With HISS, we obtain for an O vacancy with added H and OH near the interface of SiO2 on Si0.5Ge0.5(001) strained to Si (0.3 Å into the Si0.5Ge0.5 from interface 1) (remark: one site in one model; a lower structure may be missing; not checked against measurements) a binding energy (positive if bound) relative to a free H atom and a free OH radical (charge 0 before and after) of 6.66 eV, a binding energy (positive if bound) relative to a free H atom and a free OH radical (Fermi level at the VBM of Si0.5Ge0.5) of 6.66 eV, a binding energy (positive if bound) relative to a free H atom and a free OH radical (Fermi level at mid-gap of Si0.5Ge0.5) of 6.66 eV and a binding energy (positive if bound) relative to a free H atom and a free OH radical (Fermi level at the CBM of Si0.5Ge0.5) of 6.66 eV.

Calculations on a regular Si-Si bond with added H and OH near the interface of SiO2 on Si0.75Ge0.25(001) strained to Si (1.6 Å into the Si0.75Ge0.25 from interface 1) with r2SCAN (remark: one site in one model; a lower structure may be missing; its depth differs with its charge; not checked against measurements) yield a binding energy (positive if bound) relative to a free H atom and a free OH radical (charge +2 before and after) of 6.36 eV, a binding energy (positive if bound) relative to a free H atom and a free OH radical (charge +1 before and after) of 6.16 eV, a binding energy (positive if bound) relative to a free H atom and a free OH radical (charge 0 before and after) of 5.60 eV, a binding energy (positive if bound) relative to a free H atom and a free OH radical (Fermi level at the VBM of Si0.75Ge0.25) of 5.60 eV, a binding energy (positive if bound) relative to a free H atom and a free OH radical (Fermi level at mid-gap of Si0.75Ge0.25) of 5.60 eV and a binding energy (positive if bound) relative to a free H atom and a free OH radical (Fermi level at the CBM of Si0.75Ge0.25) of 5.60 eV.